corundum (Al<sub>2</sub>O<sub>3</sub>), (N<sub>O</sub>–V<sub>O</sub>) defect complex, charge +1, atom: O with 4 Al at 1.88 to 2.05 Å, 2.5 Å from the defect | r2SCAN meta-GGA | net Bader charge on O in the ground state: -1.68 e | shift in the QTAIM atomic charge of O from its value in the defect-free crystal: -0.01 e
alpha-quartz SiO2 (P3221), interstitial H next to interstitial O, charge +1, atom: O with 1 H at 1.00 Å and 1 O at 1.46 Å, part of the defect | r2SCAN meta-GGA | net Bader charge on O in the ground state: -0.61 e